Calculated properties

DFT (PBE) run on Zr2ScKO6 in Pmm2, fixed KScTi2O6 cell finished: calculated lowest direct bandgap = 3.680 eV
HSE06 hybrid DFT run on ordered ZnS0.5Se0.5 in P3m1 finished: calculated lowest direct bandgap = 2.747 eV
PBE0 run on Al3P2As in P3m1 finished: calculated lowest direct bandgap = 3.988 eV
B3LYP run on MgBi2TiO6 in R-3, -3% biaxial strain in the (0001) plane finished: calculated lowest direct bandgap = 4.079 eV
HSE06@PBE run on ordered In0.75Ga0.25Se0.75S0.25 in P3m1 finished: calculated lowest direct bandgap = 1.111 eV
PBE0@PBE run on ordered Ga0.625Al0.375S in P3m1, fixed Ga5Al3Se8 cell finished: calculated lowest direct bandgap = 2.549 eV
HSE06@PBE run on PbZrBa2O6 in P4/mmm finished: calculated lowest direct bandgap = 1.841 eV
AM05 run on Ruddlesden–Popper Ti2Sr3O7, +1% (001) biaxial strain finished: calculated lowest direct bandgap = 2.106 eV
rSCAN run on ordered In0.5Ga0.5S0.5Se0.5, atomically thin sheet finished: calculated lowest direct bandgap = 1.798 eV
GLLB-SC run on Zr2Br5Cl3 in P1, +1.2% biaxial strain in the (010) plane finished: calculated lowest direct bandgap = 4.813 eV
AM05 run on WSnO5 in C2 finished: calculated lowest direct bandgap = 2.364 eV
PBE0@PBE run on W4S7Se in P3m1, +2.4% uniaxial strain along [1-100] finished: calculated lowest direct bandgap = 2.377 eV
DFT (PBEsol) run on YScGaN3 in Imm2 finished: calculated lowest direct bandgap = 1.550 eV
B3LYP run on RbNbO3 in P4mm finished: calculated lowest direct bandgap = 4.418 eV
DFT-LDA run on Hf3CaSr2O9 in P4/mmm, external pressure of 4.5 GPa finished: calculated lowest direct bandgap = 3.878 eV
HSE06 hybrid DFT run on zinc-blende GaN in F-43m, +1.6% uniaxial strain along [001] finished: calculated lowest direct bandgap = 2.716 eV [experiment: unstrained GaN (cubic, F-43m): band gap = 3.3 eV]
r2SCAN meta-GGA run on NaH2OCl in Cmcm, at 3 GPa finished: calculated lowest direct bandgap = 6.269 eV
HSE06 hybrid DFT run on ordered In0.5Al0.5As0.5P0.5 in P3m1 finished: calculated lowest direct bandgap = 1.850 eV
DFT (PBE) run on Ba2ZrTiO6 in P4/mmm, started as Pmm2 finished: calculated lowest direct bandgap = 2.285 eV
r2SCANh run on Y4Sb2Se3 in P-43m, on the lattice of Y4Sb2Te3 finished: calculated lowest direct bandgap = 1.033 eV
HSE06 hybrid DFT run on rock-salt ytterbium monosulfide finished: calculated lowest direct bandgap = 1.104 eV
HSE06@PBE run on AgK5S3 in P-62m, +0.5% (0001) biaxial strain finished: calculated lowest direct bandgap = 2.129 eV
GW (G₀W₀@PBE) run on ordered Sc0.5Ga0.5N in Pmmn finished: calculated lowest direct bandgap = 2.670 eV
HSE06 hybrid DFT run on ordered KTa0.5Nb0.5O3 in P4/mmm, uniaxially strained by +4.5% along [100], zero transverse strain finished: calculated lowest direct bandgap = 3.241 eV